Simulation summary

compound & symmetry & system & functional & calculated band gap [eV] \\
\hline
(110)-oriented MnTa$_2$W surface & No. 225 & 11.1 Å film & HISS & 0.00 \\